Calculated properties

C diffusion along the coincidence interface of Mo(110) with TiN(001), periodic interface cell with 12:10 surface cells, 26.2° between the lattices, TiN strain -1.9% × -4.1% by DFT (PBEsol) (remark: the same calculation in r2SCAN missed its lab check; an idealized interface) => substitutional C energy relative to the most stable C site there 1.86 eV, E(C_i) − E(most stable C state there) 0.00 eV
carbon diffusion along the CSL heterointerface of Cu(111) and O-terminated low-quartz SiO2(0001), periodic interface cell with 4:1 surface cells, 0° between the lattices, SiO2 strain 2.8% × 2.8% by DFT (r2SCAN) (remark: this method missed its lab check; an idealized interface) => substitutional C energy relative to the most stable C site there 0.00 eV, E(C_i) − E(most stable C state there) 0.25 eV
diffusion of C along the Σ9 (221)[1-10] symmetric tilt grain boundary of fcc Ir by RPBE (remark: the same calculation in r2SCAN missed its lab check) => substitutional C energy relative to the most stable C site there 1.51 eV, E(C_i) − E(most stable C state there) 0.00 eV
C transport along the coincidence interface of Mo(110) with Ru(0001), 15:16 interface supercell, azimuthal rotation 24.7°, misfit strain of 3% and 0.9% taken up by Ru by DFT (PBEsol) (remark: the same calculation in r2SCAN missed its lab check; an idealized interface) => substitutional C energy relative to the most stable C site there 1.45 eV, E(C_i) − E(most stable C state there) 0.00 eV
C diffusion along the Σ17 (410)[001] symmetric tilt grain boundary in fcc Ag by DFT (r2SCAN) (remark: this method missed its lab check) => substitutional C energy relative to the most stable C site there 0.63 eV, E(C_i) − E(most stable C state there) 0.00 eV